We ran r²SCAN on CrCo3Ni4 (I4/mmm) and found that its interband ε2 (3 eV) is 18 and its interband ε2 (5 eV) is 4.7. We ran r²SCAN on Zr3NiPdAuZn3 (P-6) and found that its interband ε2 (3 eV) is 14 and its interband ε2 (5 eV) is 8.4. We ran r²SCAN on SrIr2Zn9 intermetallic (I4_1/amd) and found that its interband ε2 (0.5 eV) is 101, its interband ε2 (0.75 eV) is 65, its interband ε2 (1 eV) is 47, its interband ε2 (1.25 eV) is 29, its interband ε2 (1.5 eV) is 24 and its interband ε2 (2 eV) is 16. When SrCdGe (strontium cadmium germanide) (Pnma) is calculated with r²SCAN, the interband ε2 (3 eV) is 16 and the interband ε2 (5 eV) is 4.6.